Simulation summary

Co$_{2}$Zr$_{8}$N (C2/m)
functional: r²SCAN
formation energy from the elements: -0.47 eV atom⁻¹

IrVO5 (C2/c)
functional: r²SCAN
formation energy from the elements: -1.58 eV atom⁻¹

PtCu$_{2.25}$Fe$_{0.75}$ (Pm$\bar{3}$m), random alloy
functional: r²SCAN
formation energy from the elements: -0.15 eV atom⁻¹

double perovskite In$_{2}$MnNiO$_{6}$
functional: r²SCAN+U
formation energy from the elements: -1.75 eV atom⁻¹

CuI (P-3m1)
functional: r²SCAN+rVV10
formation energy from the elements: -0.18 eV atom⁻¹
measured: CuI (marshite, F-43m): formation enthalpy = -67.8 kJ/mol, or -0.351 eV/atom (298 K)

Ni$_{3}$P$_{2}$S$_{8}$ (P$\bar{3}$m1)
functional: r²SCAN+rVV10
formation energy from the elements: -0.36 eV atom⁻¹

YZrSb (I4/mmm)
functional: r²SCAN+rVV10
formation energy from the elements: -0.96 eV atom⁻¹

Nb$_{3}$Te$_{2}$Se$_{2}$ (P6$_{3}$/m), random alloy
functional: r²SCAN+rVV10
formation energy from the elements: -0.77 eV atom⁻¹